First-principles data

With PBE+D3(BJ), we obtain for TiSn2Se6 (R-3) (-1.5% biaxial strain in the (0001) plane, other dimensions held) a mean distance to the nearest neighbour of 2.603 Å, a shortest distance from Sn to its first shell of neighbours of 2.710 Å and a longest distance from Sn to its first shell of neighbours of 2.710 Å.
Calculations on Y$_2$BiSbO$_7$ (Imma, orthorhombic) (under +3.6% shear between [001] and [010]) with DFT (PBE) yield a mean distance to the nearest neighbour of 2.129 Å, a shortest distance from Sb to its first shell of neighbours of 1.987 Å and a longest distance from Sb to its first shell of neighbours of 2.014 Å.
With DFT (PBE), we obtain for Ca$_2$Pb$_3$SnSb$_2$ (P-4m2, tetragonal) (under +0.75% shear between [110] and [001]) a mean distance to the nearest neighbour of 3.413 Å, a shortest distance from Sn to its first shell of neighbours of 3.398 Å and a longest distance from Sn to its first shell of neighbours of 3.503 Å.
Calculations on TiNbN$_2$ (P2/m, monoclinic) ((001) plane strained biaxially by +1.6%, remaining dimensions unchanged) with DFT (LDA) yield a mean distance to the nearest neighbour of 2.129 Å, a shortest distance from Ti to its first shell of neighbours of 2.095 Å and a longest distance from Ti to its first shell of neighbours of 2.178 Å.
With DFT (PBEsol), we obtain for LaMnRuSi$_2$ (I-4m2, tetragonal) (ε = +3% along [100], all other strain components zero) a mean distance to the nearest neighbour of 2.560 Å, a shortest distance from Si to its first shell of neighbours of 2.397 Å and a longest distance from Si to its first shell of neighbours of 2.672 Å.
With DFT (PBEsol), we obtain for lithium aluminium oxide (P4$_1$2$_1$2, tetragonal) ((001) plane strained biaxially by +1%, remaining dimensions unchanged) a mean distance to the nearest neighbour of 1.816 Å, a shortest distance from Al to its first shell of neighbours of 1.768 Å and a longest distance from Al to its first shell of neighbours of 1.781 Å.
With DFT (PBEsol), we obtain for RbH$_2$PO$_3$Te (Cm, monoclinic) (in the unit cell of KH$_2$PO$_3$Te) a mean distance to the nearest neighbour of 1.572 Å and a mean distance from the Rb site to its 4 nearest neighbours of 2.989 Å.
Calculations on Cs$_6$CdZnBr$_{10}$ (I-42m, tetragonal) ((001) plane strained biaxially by +3%, remaining dimensions unchanged) with DFT (PBE) yield a mean distance to the nearest neighbour of 3.072 Å, a shortest distance from Br to its first shell of neighbours of 2.447 Å and a longest distance from Br to its first shell of neighbours of 4.670 Å.
With DFT (r2SCAN), we obtain for ThIrAl (P-62m, hexagonal) (in the unit cell of ThIrGa) a mean distance to the nearest neighbour of 2.795 Å and a mean distance from the Al site to its 12 nearest neighbours of 3.044 Å.
With DFT (PBEsol), we obtain for ScInAl2N4 (I-4) (-3% biaxial strain in the (001) plane, other dimensions held) a mean distance to the nearest neighbour of 1.918 Å, a shortest distance from In to its first shell of neighbours of 2.116 Å and a longest distance from In to its first shell of neighbours of 2.116 Å.
With DFT (PBEsol), we obtain for a free-standing 2D crystal of GeSiO$_3$ (in the unit cell of GeTiO$_3$) a mean distance to the nearest neighbour of 1.887 Å, a height between the outermost atoms of 3.781 Å and a mean distance from the Si site to its 6 nearest neighbours of 1.845 Å.
Calculations on Ag$_3$Sb (Pmm2, orthorhombic) ((001) plane strained biaxially by +1.5%, remaining dimensions unchanged) with DFT (r2SCAN) yield a mean distance to the nearest neighbour of 2.940 Å, a shortest distance from Sb to its first shell of neighbours of 2.980 Å and a longest distance from Sb to its first shell of neighbours of 3.284 Å.
With DFT (PBEsol), we obtain for CoPt$_2$Ni (Cmmm, orthorhombic) ((010) plane strained biaxially by +2%, remaining dimensions unchanged) a mean distance to the nearest neighbour of 2.640 Å, a shortest distance from Pt to its first shell of neighbours of 2.640 Å and a longest distance from Pt to its first shell of neighbours of 2.726 Å.
With DFT (PBE), we obtain for YLuSc₂O₆ (I4̄2m, tetragonal) (in the unit cell of YLuAl₂O₆) a mean distance to the nearest neighbour of 1.968 Å and a mean distance from the Sc site to its 6 nearest neighbours of 1.925 Å.
Calculations on PdPtTe$_2$ (Pmmm, orthorhombic) (ε = +3% along [001], all other strain components zero) with DFT (PBEsol) yield a mean distance to the nearest neighbour of 2.636 Å, a shortest distance from Pd to its first shell of neighbours of 2.653 Å and a longest distance from Pd to its first shell of neighbours of 2.653 Å.
With PBE+D3(BJ), we obtain for InGa$_3$Se$_2$S$_2$ (P3m1, trigonal) ((0001) plane strained biaxially by +3.6%, remaining dimensions unchanged) a mean distance to the nearest neighbour of 2.497 Å, a shortest distance from Se to its first shell of neighbours of 2.517 Å and a longest distance from Se to its first shell of neighbours of 2.521 Å.
Calculations on OsIrS$_4$ (P2/m, monoclinic) (in the unit cell of OsIrSe$_4$) with rVV10 yield a mean distance to the nearest neighbour of 2.442 Å and a mean distance from the S site to its 3 nearest neighbours of 2.446 Å.
Calculations on high-temperature LaIr$_2$Si$_2$ (ε = +2% along [001], all other strain components zero) with DFT (PBEsol) yield a mean distance to the nearest neighbour of 2.596 Å, a shortest distance from La to its first shell of neighbours of 3.181 Å and a longest distance from La to its first shell of neighbours of 3.327 Å.
Calculations on cubic cadmium(II) telluride ((111) plane strained biaxially by +2%, remaining dimensions unchanged) with DFT (PBE) yield a mean distance to the nearest neighbour of 2.891 Å, a shortest distance from Cd to its first shell of neighbours of 2.891 Å and a longest distance from Cd to its first shell of neighbours of 2.909 Å.
With DFT (PBE), we obtain for Sc$_5$In$_3$N$_8$ (Pmm2, orthorhombic) (ε = +2.4% along [010], all other strain components zero) a mean distance to the nearest neighbour of 2.269 Å, a shortest distance from N to its first shell of neighbours of 2.219 Å and a longest distance from N to its first shell of neighbours of 2.420 Å.
Calculations on Mg$_3$ZnO$_4$ (R3m, rhombohedral) ((0001) plane strained biaxially by +2%, remaining dimensions unchanged) with DFT (PBE) yield a mean distance to the nearest neighbour of 2.159 Å, a shortest distance from Zn to its first shell of neighbours of 2.175 Å and a longest distance from Zn to its first shell of neighbours of 2.185 Å.
Calculations on FeB-type titanium monoboride (under +2.25% shear between [100] and [001]) with DFT (PBE) yield a mean distance to the nearest neighbour of 2.079 Å, a shortest distance from B to its first shell of neighbours of 1.810 Å and a longest distance from B to its first shell of neighbours of 1.812 Å.
Calculations on Co$_3$NiSi$_8$ (C2/m, monoclinic) (ε = -3.6% along [001], all other strain components zero) with DFT (PBE) yield a mean distance to the nearest neighbour of 2.282 Å, a shortest distance from Ni to its first shell of neighbours of 2.312 Å and a longest distance from Ni to its first shell of neighbours of 2.333 Å.
With DFT (PBE), we obtain for Ni$_3$Cu$_2$Al$_5$ (P4/mmm, tetragonal) (ε = +3% along [110], all other strain components zero) a mean distance to the nearest neighbour of 2.515 Å, a shortest distance from Cu to its first shell of neighbours of 2.589 Å and a longest distance from Cu to its first shell of neighbours of 2.999 Å.
With DFT (PBEsol), we obtain for Hf$_2$ZrNbO$_8$ (Pmm2, orthorhombic) ((001) plane strained biaxially by +1.6%, remaining dimensions unchanged) a mean distance to the nearest neighbour of 2.068 Å, a shortest distance from Nb to its first shell of neighbours of 2.044 Å and a longest distance from Nb to its first shell of neighbours of 2.045 Å.
Calculations on Sr$_2$ZrRuO$_6$ (I4/m, tetragonal) ((001) plane strained biaxially by -4.5%, remaining dimensions unchanged) with DFT (r2SCAN) yield a mean distance to the nearest neighbour of 2.061 Å, a shortest distance from Zr to its first shell of neighbours of 2.007 Å and a longest distance from Zr to its first shell of neighbours of 2.072 Å.
With DFT (PBEsol), we obtain for GaAlSb$_2$ (R3m, rhombohedral) (under +3.38% shear between [1-100] and [11-20]) a mean distance to the nearest neighbour of 2.643 Å, a shortest distance from Sb to its first shell of neighbours of 2.640 Å and a longest distance from Sb to its first shell of neighbours of 2.671 Å.
Calculations on Fe$_3$Ga (Pm-3m, cubic) (in the unit cell of Fe$_3$Si) with DFT (PBEsol) yield a mean distance to the nearest neighbour of 2.502 Å and a mean distance from the Ga site to its 12 nearest neighbours of 2.502 Å.
With DFT (LDA), we obtain for PbSrHf₂O₆ (Amm2, orthorhombic) (in the unit cell of BaSrHf₂O₆) a mean distance to the nearest neighbour of 2.116 Å and a mean distance from the Pb site to its 12 nearest neighbours of 2.934 Å.
Calculations on PbCuOF (P4/nmm) (on the lattice of BaCuOF) with DFT (PBE) yield a mean distance to the nearest neighbour of 2.385 Å and a mean distance from the Pb site to its 4 nearest neighbours of 2.576 Å.
With rev-vdW-DF2, we obtain for PtPdSe4 (P2/m) (on the lattice of PtPdTe4) a mean distance to the nearest neighbour of 2.596 Å and a mean distance from the Se site to its 3 nearest neighbours of 2.630 Å.
With DFT (r2SCAN), we obtain for beta-Sn-type indium monoantimonide ((001) plane strained biaxially by +1%, remaining dimensions unchanged) a mean distance to the nearest neighbour of 3.063 Å, a shortest distance from Sb to its first shell of neighbours of 3.063 Å and a longest distance from Sb to its first shell of neighbours of 3.221 Å.